crystal; system; functional; remark; relaxation energy (charge 0, from the geometry of charge -1) [eV]; relaxation energy (charge -1, from the geometry of charge 0) [eV]
monoclinic HfO2; B interstitial defect, total magnetization (μB): 1 for q = 0, 0 for q = -1; hybrid DFT (HSE06); "one charge is never the lowest (negative U); such values missed their lab check"; 1.55; 1.18